First-principles data

Crystal & Space group & observed & Functional & Result \\
\hline
Ru$_{2}$ZrEr & P4/mmm & - & r²SCAN & ρ 10.62 g/cm^3; E$_{hull}$ (compound itself excluded from the hull) -13 meV per atom; electronic DOS g(E$_{F}$) 0.35 per eV per atom \\
MoLiN$_{2}$ & R3m & - & r²SCAN+rVV10 & ρ 5.70 g/cm^3; E$_{coh}$ per atom 4.98 eV/atom; electronic DOS g(E$_{F}$) 0.59 per eV per atom \\
AgReO4 & I41/a & density 7.05 g/cm³ (298 K) & r²SCAN & ρ 7.12 g/cm^3; E$_{hull}$ (compound itself excluded from the hull) -147 meV per atom; E$_{coh}$ per atom 4.99 eV/atom \\
ZrHfSb & I4/mmm & - & r²SCAN & ρ 9.73 g/cm^3; E$_{coh}$ per atom 5.45 eV/atom; electronic DOS g(E$_{F}$) 0.574 per eV per atom \\
LuNaO$_{2}$ & C2/m & - & GGA-PBEsol & ρ 7.52 g/cm^3 \\
LaRuGe & P4/nmm & - & r²SCAN & ρ 7.80 g/cm^3; E$_{hull}$ (compound itself excluded from the hull) -23 meV per atom; E$_{coh}$ per atom 5.45 eV/atom; electronic DOS g(E$_{F}$) 0.81 per eV per atom \\
hexagonal Laves phase Mn2Co3Ge & P63/mmc & - & r²SCAN & ρ 7.77 g/cm^3; E$_{coh}$ per atom 4.25 eV/atom; electronic DOS g(E$_{F}$) 0.72 per eV per atom \\
Y$_{2}$PCl$_{2}$ & R$\bar{3}$m & - & rev-vdW-DF2 & ρ 3.80 g/cm^3; E$_{hull}$ (compound itself excluded from the hull) -67 meV per atom; electronic DOS g(E$_{F}$) 0.25 per eV per atom \\
CsYBeSe3 & Cmcm & - & r²SCAN & ρ 4.41 g/cm^3; E$_{coh}$ per atom 4.36 eV/atom \\
RbCuH2 & P4/mmm & - & r²SCAN & ρ 3.29 g/cm^3; E$_{hull}$ (compound itself excluded from the hull) 158 meV per atom; E$_{coh}$ per atom 2.36 eV/atom \\
β-ErH2 & Fm-3m & density 8.36 g/cm³ (fluorite) & r²SCAN & ρ 8.49 g/cm^3; E$_{hull}$ (compound itself excluded from the hull) -26 meV per atom; electronic DOS g(E$_{F}$) 0.20 per eV per atom \\
lead carbodiimide (PbCN$_{2}$) & Pnma & density 6.6 g/cm³ (293 K) & r²SCAN & ρ 6.37 g/cm^3; E$_{hull}$ (compound itself excluded from the hull) 64 meV per atom; E$_{coh}$ per atom 4.95 eV/atom \\
PtGd & Pnma & - & r²SCAN & ρ 12.94 g/cm^3; E$_{coh}$ per atom 6.13 eV/atom; electronic DOS g(E$_{F}$) 0.53 per eV per atom \\
Cs2Pd2Pt & P-3m1 & - & r²SCAN & ρ 5.45 g/cm^3; E$_{hull}$ (compound itself excluded from the hull) -7 meV per atom; E$_{coh}$ per atom 3.18 eV/atom; electronic DOS g(E$_{F}$) 0.51 per eV per atom \\
B1 yttrium(III) nitride & - & density 5.89 g/cm³ (X-ray density), cohesive energy 1197 kJ/mol (heats of formation) & GGA-PBE & ρ 5.79 g/cm^3; E$_{coh}$ per atom 6.43 eV/atom \\
H-phase AlTi$_{2}$N & - & density 4.29 g/cm³ (H phase, from X-ray lattice parameters) & r²SCAN+rVV10 & ρ 4.37 g/cm^3; E$_{hull}$ (compound itself excluded from the hull) -40 meV per atom; E$_{coh}$ per atom 5.92 eV/atom; electronic DOS g(E$_{F}$) 0.45 per eV per atom \\
spinel Y2CdSe4 & Fd-3m & - & r²SCAN & ρ 4.99 g/cm^3; E$_{hull}$ (compound itself excluded from the hull) 3 meV per atom; E$_{coh}$ per atom 4.57 eV/atom \\
SnICl & Pnma & - & r²SCAN+rVV10 & ρ 4.93 g/cm^3; E$_{hull}$ (compound itself excluded from the hull) -18 meV per atom; E$_{coh}$ per atom 2.97 eV/atom \\
full-Heusler GaZrNi$_{2}$ & - & - & GGA-PBE & ρ 8.07 g/cm^3; E$_{hull}$ (compound itself excluded from the hull) 17 meV per atom; E$_{coh}$ per atom 5.12 eV/atom; electronic DOS g(E$_{F}$) 0.85 per eV per atom \\
La3Cu4Ge4 & Immm & - & r²SCAN & ρ 7.32 g/cm^3; E$_{hull}$ (compound itself excluded from the hull) 49 meV per atom; E$_{coh}$ per atom 4.53 eV/atom; electronic DOS g(E$_{F}$) 0.28 per eV per atom \\
Ca3TeO6 & P21/c & - & GGA-PBEsol & ρ 4.43 g/cm^3 \\
trigonal EuSn2P2 & No. 164 & - & r²SCAN & ρ 5.52 g/cm^3; E$_{hull}$ (compound itself excluded from the hull) 21 meV per atom; E$_{coh}$ per atom 3.69 eV/atom; electronic DOS g(E$_{F}$) 0.08 per eV per atom \\
Zn$_{4}$Au$_{4}$CuMg & R$\bar{3}$m & - & r²SCAN & ρ 12.26 g/cm^3; E$_{hull}$ (compound itself excluded from the hull) 21 meV per atom; E$_{coh}$ per atom 2.78 eV/atom; electronic DOS g(E$_{F}$) 0.23 per eV per atom \\
AlAsO4 & I41md & AlAsO4 (P3121): density 3.25 g/cm³ & r²SCAN & ρ 5.12 g/cm^3; E$_{coh}$ per atom 5.12 eV/atom \\